Relaxed structures from a DFT study of the etch step (*O)SiF3 + FNO(g) → *ONO + SiF4(g) (FNO breaking the last Si-O back bond; once the site has reacted with 1 HF) on α-quartz SiO2(0001) with 9.7 geminal silanols per nm²

They can include metastable forms, forms that only their symmetry keeps from distorting, and reference structures, such as a clean host or a free molecule. Many lattices were held, and may come from another functional. Learned potentials proposed many of the starting structures, and made any amorphous part.

A slab (27 H, 1 N, 83 O and 34 Si atoms), relaxed in r2SCAN+rVV10 with the first 56 atoms held:
145
Lattice="12.8783 0 0 -6.4392 11.153 0 0 0 27.5" pbc="T T F"
O 4.898 0.035 6
H 0.004 0.703 6.009
O 0.299 1.628 6
H 8.283 2.296 6.009
O 8.578 3.221 6
H 3.683 3.89 6.009
O 3.978 4.815 6
H -0.916 5.483 6.009
O -0.621 6.408 6
H 7.363 7.076 6.009
O 7.658 8.001 6
H 2.764 8.669 6.009
O 3.058 9.595 6
H -1.836 10.263 6.009
H 6.634 0.006 6.192
H 2.035 1.599 6.192
H 10.314 3.192 6.192
H 5.714 4.786 6.192
H 1.115 6.379 6.192
H -3.484 7.972 6.192
H 4.794 9.565 6.192
O 7.541 0.274 6.441
O 2.942 1.867 6.441
O -1.658 3.46 6.441
O 6.621 5.053 6.441
O 2.022 6.647 6.441
O -2.578 8.24 6.441
O 5.701 9.833 6.441
Si 4.106 0.968 7.098
Si -0.493 2.562 7.098
Si 7.786 4.155 7.098
Si 3.187 5.748 7.098
Si -1.413 7.341 7.098
Si 6.866 8.935 7.098
Si 2.267 10.528 7.098
O 9.677 0.513 7.697
O 5.077 2.107 7.697
O 0.478 3.7 7.697
O 8.757 5.293 7.697
O 4.157 6.887 7.697
O -0.442 8.48 7.697
O -5.042 10.073 7.697
O -0.869 1.538 8.291
O 7.41 3.131 8.291
O 2.81 4.724 8.291
O -1.789 6.317 8.291
O 6.49 7.911 8.291
O 1.891 9.504 8.291
O -2.709 11.097 8.291
Si 10.744 0.739 8.89
Si 6.144 2.333 8.89
Si 1.545 3.926 8.89
Si -3.054 5.519 8.89
Si 5.225 7.113 8.89
Si 0.625 8.706 8.89
Si -3.974 10.299 8.89
O 6.665 0.913 9.445
O 2.056 2.536 9.549
O 10.304 4.101 9.477
O 5.689 5.689 9.483
O 1.091 7.295 9.51
O -3.49 8.883 9.476
O 4.797 10.479 9.496
O 10.034 1.569 10.075
O 5.471 3.154 10.106
O 0.835 4.767 10.073
O 9.141 6.377 10.094
O 4.497 7.935 10.067
O -0.067 9.551 10.085
O -4.647 11.147 10.092
Si 1.747 1.471 10.736
Si 9.979 3.062 10.671
Si 5.405 4.656 10.694
Si 0.808 6.246 10.708
Si -3.759 7.875 10.709
Si 4.436 9.425 10.67
Si -0.093 11.055 10.66
O 4.88 0.198 11.263
O 0.268 1.711 11.343
O 8.507 3.295 11.285
O 2.957 9.682 11.259
O 3.942 4.835 11.351
O -0.639 6.456 11.398
O 7.698 8.174 11.42
O 7.428 0.13 11.837
O -1.798 3.275 11.831
O 6.532 4.924 11.822
O 1.943 6.448 11.841
O -2.603 8.116 11.813
O 5.494 9.566 11.875
O 2.826 1.629 11.951
Si 7.844 4.219 12.436
Si 2.324 10.605 12.43
Si 4.213 1.011 12.485
Si -0.464 2.63 12.455
Si 3.232 5.735 12.494
Si -1.337 7.404 12.506
Si 6.862 9.014 12.52
O 9.841 0.552 12.9
O 0.533 3.797 12.939
O 8.935 5.306 12.923
O 4.287 6.832 13.013
O -0.257 8.473 13.047
O 5.197 2.126 13.098
O -5.13 10.261 13.05
O 7.431 3.362 13.732
O 1.963 9.72 13.733
H -5.602 10.844 13.66
O -2.35 10.988 13.675
O -0.849 1.749 13.758
O 2.782 4.847 13.772
O -1.852 6.596 13.81
O 6.505 8.047 13.784
Si 10.749 0.856 14.217
Si 6.249 2.419 14.324
Si 1.447 4.076 14.252
Si -3.09 5.651 14.263
Si 5.208 7.211 14.286
Si 0.741 8.817 14.277
O 7.078 1.125 14.84
N -3.255 11.072 14.768
O 5.009 10.722 14.876
O 1.965 2.729 14.976
O -2.361 4.414 14.998
O 5.757 5.869 15.027
H 8.435 7.262 15.003
O 1.497 7.558 14.955
H 6.696 0.272 15.132
H 10.136 3.519 15.138
H 4.582 9.869 15.097
H 8.885 1.559 15.217
O 9.842 1.77 15.226
H -0.383 4.894 15.248
O 0.579 5.053 15.243
H 1.057 6.703 15.164
H 6.696 5.854 15.27
O 8.783 6.414 15.305
H 3.35 7.925 15.286
O 4.305 8.14 15.278
H -1.045 9.633 15.389
O -0.08 9.719 15.371
H 1.342 2.184 15.462
H 5.239 4.038 15.459
O 5.489 3.107 15.561
O -3 10.249 15.569
